DFT results

- Na$_{2}$ZnSiS$_{4}$ in I$\bar{4}$, tetragonal: GGA-PBEsol elastic constant C$_{33}$ 31.03 GPa, elastic constant C$_{44}$ 22.45 GPa, ν (Hill average) 0.383, polycrystalline longitudinal sound velocity 4.357 km/s, v$_{t}$ (polycrystal) 1.898 km/s, Debye temperature from elastic constants 228.7 K
- wurtzite SiC, started as wurtzite: r²SCAN elastic constant C$_{33}$ 577.4 GPa, elastic constant C$_{44}$ 165.8 GPa, structural energy difference relative to the P63mc form 3.99 meV atom⁻¹, ν (Hill average) 0.157, empirical Vickers hardness estimate 30.57 GPa, polycrystalline longitudinal sound velocity 12.43 km/s; vs expt.: SiC (6H, P63mc): microindentation hardness = 25 GPa (300 K); SiC (phase not stated): Poisson's ratio = 0.14 (ceramic grade SiC-2), longitudinal speed of sound = 12099 m/s (ceramic)
- SrCa3Zn2 in P4mm: GGA-PBEsol elastic constant C$_{33}$ 35.45 GPa, elastic constant C$_{44}$ 16.21 GPa, isotropically averaged Drude plasma energy 3.819 eV, intraband plasma energy for polarisation parallel to the basal plane 3.923 eV, c-axis Drude plasma frequency 3.602 eV, ρ × λ (directional average) 17.80 10⁻¹⁶ Ω m²
- Cu$_{3}$C in P6$_{3}$22, hexagonal: vdW-DF-C09 elastic constant C$_{33}$ 193.1 GPa, elastic constant C$_{44}$ 25.52 GPa, ν (Hill average) 0.436, polycrystalline longitudinal sound velocity 5.032 km/s, v$_{t}$ (polycrystal) 1.691 km/s, Debye temperature from elastic constants 260.0 K
- CsCaScF$_{6}$ in P$\bar{6}$, hexagonal: HSE elastic constant C$_{33}$ 171.5 GPa, elastic constant C$_{44}$ 38.00 GPa, ν (Hill average) 0.346, polycrystalline longitudinal sound velocity 4.862 km/s, v$_{t}$ (polycrystal) 2.357 km/s, Debye temperature from elastic constants 326.9 K
- LuFClI in R3m, rhombohedral: r2SCAN+D3(BJ) elastic constant C$_{33}$ 27.02 GPa, elastic constant C$_{44}$ 6.44 GPa, ν (Hill average) 0.293
- Zr$_{4}$C$_{2}$SSe in P$\bar{6}$m2, hexagonal: HSE elastic constant C$_{33}$ 330.6 GPa, elastic constant C$_{44}$ 143.2 GPa, ν (Hill average) 0.212, polycrystalline longitudinal sound velocity 7.097 km/s, v$_{t}$ (polycrystal) 4.292 km/s, Debye temperature from elastic constants 563.5 K
- NaAgTe in P6$_{3}$/mmc, hexagonal: GGA-PBEsol elastic constant C$_{33}$ 20.86 GPa, elastic constant C$_{44}$ 9.15 GPa, ν (Hill average) 0.308, polycrystalline longitudinal sound velocity 2.971 km/s, v$_{t}$ (polycrystal) 1.565 km/s, Debye temperature from elastic constants 176.9 K
- ZrTi$_{2}$TaN$_{4}$ in R3m, rhombohedral: GGA-PBEsol elastic constant C$_{33}$ 477.4 GPa, elastic constant C$_{44}$ 220.6 GPa, ν (Hill average) 0.258, polycrystalline longitudinal sound velocity 7.849 km/s, v$_{t}$ (polycrystal) 4.481 km/s, Debye temperature from elastic constants 683.5 K
- ZrCoGe$_{2}$ in P4/nmm, tetragonal: HSE elastic constant C$_{33}$ 204.1 GPa, elastic constant C$_{44}$ 109.6 GPa, ν (Hill average) 0.226, polycrystalline longitudinal sound velocity 5.877 km/s, v$_{t}$ (polycrystal) 3.497 km/s, Debye temperature from elastic constants 458.9 K
- CaHgF$_{4}$ in P4/mmm, tetragonal: GGA-PBEsol elastic constant C$_{33}$ 160.1 GPa, elastic constant C$_{44}$ 17.60 GPa, median of the optical transition energies 10.36 eV, ν (Hill average) 0.368, polycrystalline longitudinal sound velocity 4.547 km/s, v$_{t}$ (polycrystal) 2.077 km/s
- Hf2SnAs3 in P-4m2: GGA-PBEsol elastic constant C$_{33}$ 216.5 GPa, elastic constant C$_{44}$ 30.44 GPa, isotropically averaged Drude plasma energy 4.024 eV, intraband plasma energy for polarisation parallel to the basal plane 4.645 eV, c-axis Drude plasma frequency 2.329 eV, ρ × λ (directional average) 20.97 10⁻¹⁶ Ω m²
- MgCdHg$_{2}$Se$_{4}$ in I$\bar{4}$2m, tetragonal: PBE0 elastic constant C$_{33}$ 61.83 GPa, elastic constant C$_{44}$ 23.78 GPa, ν (Hill average) 0.353, polycrystalline longitudinal sound velocity 3.410 km/s, v$_{t}$ (polycrystal) 1.626 km/s, Debye temperature from elastic constants 178.3 K
- BeO in P63/m: r²SCAN elastic constant C$_{33}$ 376.5 GPa, elastic constant C$_{44}$ 108.8 GPa, ν (Hill average) 0.254, polycrystalline longitudinal sound velocity 11.16 km/s, v$_{t}$ (polycrystal) 6.409 km/s, Debye temperature from elastic constants 1055 K; vs expt.: BeO (P63mc): Poisson's ratio = 0.26 (ceramic), longitudinal speed of sound = 11720 m/s (ceramic, 99.5% pure, density 2.86 g/cm3, acoustic microscopy pulse echo), Debye temperature = 1173 K (approximate); BeO (wurtzite, P63mc): transverse speed of sound = 7.411 km/s (298 K, Hill average from single-crystal constants, ultrasonic pulse)
- Hf2TiC3 in I4/mmm: r²SCAN elastic constant C$_{33}$ 527.1 GPa, elastic constant C$_{44}$ 181.8 GPa, ν (Hill average) 0.197, polycrystalline longitudinal sound velocity 6.986 km/s, v$_{t}$ (polycrystal) 4.292 km/s, Debye temperature from elastic constants 619.9 K
- Sc8Zr2MgZn in I4/mmm: GGA-PBEsol elastic constant C$_{33}$ 79.79 GPa, elastic constant C$_{44}$ 53.79 GPa, ν (Hill average) 0.288, polycrystalline longitudinal sound velocity 5.170 km/s, v$_{t}$ (polycrystal) 2.821 km/s, Debye temperature from elastic constants 333.5 K